Calculated properties

VMo3Te8 (space group #25) by r2SCAN+rVV10 -> DOS within ~0.4 eV of E_F 0.345 states/eV per atom, spin polarization near E_F -11.95 %, modulus of rigidity (Hill average) 25.88 GPa, E_Hill 63.01 GPa, maximum site-projected spin moment 1.247 Bohr magnetons, ν (Hill average) 0.217
MnAl2Ge (space group Cmcm), spins alternating (100) planes by LDA -> DOS within ~0.4 eV of E_F 0.569 states/eV per atom, maximum site-projected spin moment 0.000 Bohr magnetons, total energy relative to the ferromagnetically initialized calculation 3.58 meV per Mn atom
IrCo3Ni (space group Imm2), +2% biaxial strain in the (010) plane, other dimensions held by r2SCAN -> DOS within ~0.4 eV of E_F 1.009 states/eV per atom, maximum site-projected spin moment 2.056 Bohr magnetons, E_strain 12.57 meV per atom, average in-plane stress (tensile positive) 8.485 GPa
Sc3S4 (space group #220) by r2SCAN -> DOS within ~0.4 eV of E_F 0.621 states/eV per atom
Hf4CN2 (space group #1) by HSE06 -> DOS within ~0.4 eV of E_F 0.230 states/eV per atom
W3TaS4Se4 (space group #44), (010)-plane biaxial strain: -2.4% by GFN1-xTB (tight binding) -> DOS within ~0.4 eV of E_F 0.456 states/eV per atom
PdCoIr2Si2 (space group #156), under biaxial strain of -3% in the (0001) plane, other dimensions fixed by SOGGA -> DOS within ~0.4 eV of E_F 0.592 states/eV per atom, spin polarization near E_F -21.72 %, maximum site-projected spin moment 0.860 Bohr magnetons, E_strain 52.14 meV per atom, average in-plane stress (tensile positive) -23.36 GPa
Cu7S5SeTe (space group #160), at 3 GPa by PBEsol -> DOS within ~0.4 eV of E_F 0.698 states/eV per atom
CrTe5 (space group Cmcm) by PBEsol+SOC -> DOS within ~0.4 eV of E_F 0.501 states/eV per atom, maximum site-projected spin moment 2.509 Bohr magnetons, magnitude of the largest atomic orbital magnetic moment 0.015 Bohr magnetons
Ir7Ni5 (space group Pmm2) by HSE06 -> DOS within ~0.4 eV of E_F 0.868 states/eV per atom
ZrMo3S5Te3 (space group P3m1) by HSE06+D3(BJ) -> DOS within ~0.4 eV of E_F 0.152 states/eV per atom, spin polarization near E_F 28.92 %, maximum site-projected spin moment 0.402 Bohr magnetons
HgZn2Co3Zr3 (space group #38), Pm-ordered, unlike-pair fraction 50% by PBEsol -> DOS within ~0.4 eV of E_F 0.878 states/eV per atom, spin polarization near E_F -3.82 %, maximum site-projected spin moment 0.359 Bohr magnetons, ΔE relative to the Amm2 ordered structure (33% unlike pairs) 4.561 meV per atom